Calculated properties

According to phonons alone in PBEsol, at 300 K, LuCu2Ge2 (lutetium copper germanide) (space group I4/mmm) has an electron λ_mfp(300 K) of 15.9 nm.